Simulation summary

We ran r2SCAN meta-GGA on an O atom (bonded to 1 In, 1 Ga and 2 Zn; 3.27 Å from the defect) at an O vacancy holding one H (charge -1; as H on metal; the missing O was bonded to 1 In, 1 Ga and 2 Zn; nearest metals Zn at 1.9 Å, Zn at 2.1 Å, In at 2.7 Å, Ga at 2.7 Å and Zn at 3.1 Å) in amorphous InGaZnO4 (remark: not checked against measurements; a learned potential made the glass; metals trap two of the electrons, and in HSE06 such forms are almost never as stable as charge +1; without the cell's charged background, about 0.2 eV higher per unit of positive charge; with the core hole its sign may differ) and found that its initial-state O 1s core-level binding energy shift relative to the O average in the defect-free film is 0.30 eV and its O 1s binding energy shift without final-state effects, relative to the same atom in the absence of the defect is -0.36 eV.